Computed values

According to HSE06, NbZrSTe3 in P3m1 (remark: doubtful: it includes the strain energy of another functional's geometry) has a formation enthalpy of -0.85 eV atom⁻¹.

At the HSE06 level, CaMgHg2Al2 in P-3m1 (remark: doubtful: it includes the strain energy of another functional's geometry) shows a formation enthalpy of -0.26 eV atom⁻¹.

According to r2SCAN+D3(BJ), CuReO4 (copper(I) perrhenate) in I41cd has a formation enthalpy of -1.42 eV atom⁻¹.

At the MACE-MPA-0 (machine-learned potential) level, MnSeSN3Cl2 in P-1 (remark: doubtful: it includes the strain energy of another functional's geometry) shows a formation enthalpy of 0.03 eV atom⁻¹.

According to GGA-PBEsol, Y6As5S in C2/m has a formation enthalpy of -1.72 eV atom⁻¹.

At the HSE06 level, Cd2LaPt in Cmcm (remark: doubtful: it includes the strain energy of another functional's geometry) shows a formation enthalpy of -0.79 eV atom⁻¹.

At the GGA-PBEsol level, TiRuCu in Cmcm shows a formation enthalpy of -0.35 eV atom⁻¹.

At the MS2 level, Y2AlCo3 in R-3m shows a formation enthalpy of -0.23 eV atom⁻¹.

According to r²SCAN, BaSr3Zr4O12 in Amm2 has a formation enthalpy of -3.64 eV atom⁻¹.

At the r²SCAN level, Sm3InO in Pm-3m shows a formation enthalpy of -1.59 eV atom⁻¹.

According to GGA-PBEsol, Cd2SnSeTe2 in Immm has a formation enthalpy of -0.33 eV atom⁻¹.

At the MACE-MPA-0 (machine-learned potential) level, Nb2GeO6 in C2/c shows a formation enthalpy of -2.42 eV atom⁻¹.

At the r2SCAN-L level, Zr3Co2PdAl3 in P-62m shows a formation enthalpy of -0.62 eV atom⁻¹.

At the HSE06 level, ScHfP in P4/nmm (remark: doubtful: it includes the strain energy of another functional's geometry) shows a formation enthalpy of -1.04 eV atom⁻¹.

According to GGA-PBEsol, VPd2Au in R-3m has a formation enthalpy of -0.16 eV atom⁻¹.

At the BEEF-vdW level, WMn3Te8 in R-3m (remark: doubtful: it includes the strain energy of another functional's geometry) shows a formation enthalpy of -0.09 eV atom⁻¹.

At the PET-OMat-S (machine-learned potential) level, CuCr2S4 (copper thiochromite) in C2/m (remark: not the ground state) shows a formation enthalpy of -0.55 eV atom⁻¹.

According to vdW-DF-cx, VRuCo2 in P4/mmm (remark: doubtful: it includes the strain energy of another functional's geometry) has a formation enthalpy of -0.19 eV atom⁻¹.

At the SevenNet-l3i5 (machine-learned potential) level, NbPt in P4/nmm shows a formation enthalpy of -0.54 eV atom⁻¹.

According to r2SCAN+D3(BJ), K2PdBr6 (potassium hexabromopalladate(IV)) in R-3 has a formation enthalpy of -1.31 eV atom⁻¹.

At the MACE-MPA-0 (machine-learned potential) level, AgP2VS6 in P2/c (remark: doubtful: it includes the strain energy of another functional's geometry) shows a formation enthalpy of -0.36 eV atom⁻¹.

At the MS-PBEl level, Ir2PtGa3 in P4/mmm (remark: doubtful: the cell isn't fully relaxed) shows a formation enthalpy of -0.42 eV atom⁻¹.

According to SevenNet-l3i5 (machine-learned potential), Re5Ga in Cmmm has a formation enthalpy of 0.15 eV atom⁻¹.

According to PET-OMAD-S (machine-learned potential), Tl4HClBr2 in P2/m has a formation enthalpy of -0.54 eV atom⁻¹.